Computed values

MoAlSb in I4mm / DFT (r2SCAN) / electron occupation of the 4d subshell per molybdenum atom 5.7 / centroid of the occupied Mo 4d PDOS (E_F = 0) -2.37 eV / electron occupation of the 3p subshell per aluminum atom 2.1 / electron occupation of the 5s subshell per antimony atom 1.4 / centroid of the occupied Sb 5s PDOS (E_F = 0) -10.39 eV / electron occupation of the 5p subshell per antimony atom 3.1